- face-centered cubic Tl: r2SCAN DOS(EF) 0.59 per eV per atom
- Ba3Pt8In (R3m): r2SCAN DOS(EF) 0.28 per eV per atom
- Sc4Rh2CuAg (R-3m): r2SCAN DOS(EF) 0.61 per eV per atom
- La3Au2Ga4 (C2/m, No. 12): r2SCAN DOS(EF) 0.50 per eV per atom
- Gd3Tl5 (Cmcm, No. 63): r2SCAN DOS(EF) 0.53 per eV per atom
- Sc6NiRu5 (Immm): r2SCAN DOS(EF) 0.54 per eV per atom
- Pt2AuBi4 (Fd-3m, No. 227): r²SCAN+rVV10 DOS(EF) 0.39 per eV per atom
- Ba4Au3Si20 (Pm-3n): r2SCAN DOS(EF) 0.36 per eV per atom
- BaLa2Mn2O7 (I4/mmm, No. 139): r²SCAN+U DOS(EF) 0.081 per eV per atom
- La5Fe2B6 (R-3m, No. 166): r2SCAN DOS(EF) 0.44 per eV per atom
- TiFePt6 (P4/mmm, No. 123): r2SCAN DOS(EF) 0.48 per eV per atom
- CoPdSe4 (P21/c, No. 14): r2SCAN DOS(EF) 0.46 per eV per atom
- Ba2ZnFeO6 (Fm-3m): r²SCAN+U DOS(EF) 0.57 per eV per atom
- WPt6Cu (P4/mmm, No. 123): r2SCAN DOS(EF) 0.54 per eV per atom
- Mn3Pd2Pt3 (Cmmm, No. 65): r2SCAN DOS(EF) 0.48 per eV per atom
- RhIrCuGa (F-43m, No. 216): r2SCAN DOS(EF) 0.83 per eV per atom
- Sc2WC3 (Pbam, No. 55): r2SCAN DOS(EF) 0.34 per eV per atom
- Sr5Mg2Sb5F (Cmcm, No. 63): r²SCAN+rVV10 DOS(EF) 0.043 per eV per atom
- Ti2TaW (Imma, No. 74): r2SCAN DOS(EF) 1.29 per eV per atom
- Pd2Sn4Sb (R-3m, No. 166): r2SCAN DOS(EF) 0.48 per eV per atom
- CrW3S8 (P-6m2): r²SCAN+rVV10 DOS(EF) 0.084 per eV per atom
- Sr5Au6 (Cmmm): r2SCAN DOS(EF) 0.41 per eV per atom
- Y6SnTe2Se3 (C2/m, No. 12): r²SCAN+rVV10 DOS(EF) 0.39 per eV per atom
- Sc5Mg2NiPd2 (P4/mbm, No. 127): r2SCAN DOS(EF) 0.73 per eV per atom
- Zn4Al3 (P-1, No. 2): r2SCAN DOS(EF) 0.28 per eV per atom
- AgCo(SO4)2 (C2/m, No. 12): r²SCAN+U DOS(EF) 0.091 per eV per atom
- Ti4Ta2Nb2Mo (P-1): r2SCAN DOS(EF) 1.27 per eV per atom
- SrRh2Ga2 (P4/nmm, No. 129): r2SCAN DOS(EF) 0.38 per eV per atom
- Pd2Pt3Zn2 (C2/m, No. 12): r2SCAN DOS(EF) 0.51 per eV per atom
- Ca2MgPt4Sb3 (P-4m2, No. 115): r2SCAN DOS(EF) 0.41 per eV per atom
- FeRh2Zn (Fm-3m, No. 225): r2SCAN DOS(EF) 0.37 per eV per atom
- Sr2Ag3Al4Sn (P-4m2, No. 115): r2SCAN DOS(EF) 0.38 per eV per atom